Computed values

Crystal  System  Method  Remark  Arrhenius activation energy for reaction from the adsorbed state (400 °C) [eV]  Decadic logarithm of the rate coefficient in s⁻¹ for reaction out of the adsorbed state at 400 °C  Base-10 logarithm of the reverse rate coefficient in s⁻¹ at 400 °C  log10 of the reaction probability per surface collision at 400 °C
a-SiO2 with an OH site density of 4.1 sites/nm²  reaction O-H* + MoO2Cl2 → O-MoO2Cl* + HCl at a full inhibitor layer of pyridine (bound by pyridine → pyridine*; 2.1 per nm²), less one molecule per cell,, 1.45 nm² cell, gas at 10 Pa  transition-state theory on optB88-vdW//r2SCAN+rVV10  not checked against measurements; one patch of a glass that a learned potential made; the slab has a lower form; with estimated vibrations  0.96  6.1  11.5  -3.3